First-principles data

With optB88-vdW, we obtain for rhodium-site platinum (next to 10 Ir and 2 Rh) in Ir5Rh3 (space group Cmmm, No. 65) (1 out of 12) (remark: doubtful: it includes the strain energy of another functional's geometry) an energy of substitution of 0.31 eV. Calculations on carbon-site boron (next to 2 Ta and 4 Ti) in ordered TiTa0.5Nb0.5C2 (space group Pmmm, No. 47) (1 out of 16) with PBEsol yield an energy of substitution of 0.64 eV.